DFT results

* Mg5S3Se2 [Cm], +2.4% biaxial strain in the (001) plane, other dimensions held: DFT-LDA energy relative to the unstrained cell 10.01 meV/atom, mean in-plane stress, positive in tension 2.781 GPa
* InAl₄As₂Sb₃ [Cm], -1% uniaxial deformation along [010]: DFT (r2SCAN) volume 27.4 Å³ per atom
* Mg₂Hg₂TeSe₃ [Cm]: DFT (PBEsol) transverse speed of sound in a polycrystal 1.538 km/s, elastic Debye temperature 168.0 K
* Y2Ir2In [Immm], +1.5% biaxial strain in the (100) plane: DFT (r2SCAN) volume 21.8 Å³ per atom
* MoNi₂Zn [P4/mmm]: rMS-RPBEl density of states within about 0.2 eV of the Fermi level 0.729 states/eV per atom, mean Fermi velocity 3.557 10⁵ m/s
* TiGa₃N₄ [Pm-3m]: hybrid DFT (HSE06) density of states within about 0.4 eV of the Fermi level 0.205 states/eV per atom
* Ta₂ZrVN₄ [P4mm]: DFT (PBEsol) (remark: not the ground state; doubtful) formation energy -1.26 eV per atom
* Pd4Ga [Cmmm]: r2SCAN+rVV10 calculated band gap 0.00 eV